First-principles data

When Zn2NI in Pnma is calculated with Boltzmann equation in r²SCAN, the relative coherence contribution to the lattice thermal conductivity at room temperature (BTE, r2SCAN) is 16.00 %, the ratio of maximum to minimum directional lattice thermal conductivity at room temperature from the Boltzmann transport equation with the r2SCAN functional is 1.41, the minimum principal component of κph(300 K) from the BTE at the r²SCAN level is 1.38 W m⁻¹ K⁻¹, the average relative linewidth ⟨Γ/ω⟩ at room temperature from the r2SCAN phonon Boltzmann equation is 5.50 % and the orientationally averaged κ_lat at room temperature from r2SCAN is 1.7 W m⁻¹ K⁻¹.

We ran Boltzmann equation in r²SCAN on Y6WO12 in R-3 and found that its relative coherence contribution to the lattice thermal conductivity at room temperature (BTE, r2SCAN) is 11.86 %, its ratio of maximum to minimum directional lattice thermal conductivity at room temperature from the Boltzmann transport equation with the r2SCAN functional is 1.33, its smallest principal value of the lattice thermal conductivity tensor at room temperature calculated with the r²SCAN functional is 4.06 W m⁻¹ K⁻¹, its average relative linewidth ⟨Γ/ω⟩ at room temperature from the r2SCAN phonon Boltzmann equation is 2.47 % and its average κL at room temperature (BTE, r2SCAN) is 4.51 W m⁻¹ K⁻¹.